DFT results

Formula	System	Method	Result
gaseous GaMe(OSiMe3)⁻	singlet, anion of: methyl(trimethylsiloxo)gallium	ωB97X-D3(BJ)	r(Ga-C) (center to ligand) 2.074 Å; r(Ga-O) 1.945 Å; C–Ga–O angle 94 °
post-reaction complex of the ligand exchange Ga(CH₃)₃ + Al(CH₃)₂Cl → Ga(CH₃)₂Cl + Al(CH₃)₃ in the gas phase	in the singlet electronic state	ωB97X-D3(BJ)	Ga-C bond length (bond that breaks during the reaction) 2.16 Å; MBO of the Ga–C bond that breaks in the reaction 0.58; Al-Cl bond length (bond that breaks during the reaction) 2.27 Å; MBO of the Al–Cl bond that breaks in the reaction 0.69; Ga-Cl internuclear distance for the bond formed in going from reactants to products 2.40 Å; Mayer bond order of the new Ga–Cl bond made by the reaction 0.46
gaseous GaMe(NMe3)	name: methyl(trimethylamine)gallium	ωB97X-D3(BJ)	r(Ga-C) (center to ligand) 2.054 Å; r(Ga-N) 2.504 Å; C–Ga–N angle 90 °
TS(Ga(CH₃)₃ + SiH₂Cl₂ → Ga(SiHCl₂)(CH₃)₂ + CH₄, gas-phase silylation)	reaction path with spin multiplicity 1	ωB97X-D3(BJ)	interatomic distance R(Ga-C) of the cleaving bond 2.16 Å; Mayer bond index of the breaking Ga···C bond 0.62; interatomic distance R(H-Si) of the cleaving bond 1.83 Å; Mayer bond index of the breaking H···Si bond 0.39; r(Ga–Si) for the bond being formed 2.63 Å; Mayer bond order (MBO) of the Ga–Si bond being formed 0.38